| compound | system | theory | remark | defect transition level (-1/-2) above EV of In₀.₅Ga₀.₅As [eV] | (-1/-2) charge transition level below the CBM of In₀.₅Ga₀.₅As [eV] | (-1/-2) charge transition level above the VBM of amorphous Al₂O₃ [eV] | trap depth below the conduction band of amorphous Al₂O₃, -1/-2 transition [eV] |
|---|---|---|---|---|---|---|---|
| In on Al's site near the interface of Al2O3 on As-terminated In0.5Ga0.5As(001) | 0.4 Å into the amorphous Al2O3 from interface 1, the upper As-terminated (001) face of In0.5Ga0.5As against Al2O3, at a site bonded to 4 O | HSE06 | one site in one model; a metastable level; includes a wider rearrangement of the stack; not converged with the cell's size; this method missed its lab check | 0.13 | 0.39 | 4.19 | 1.25 |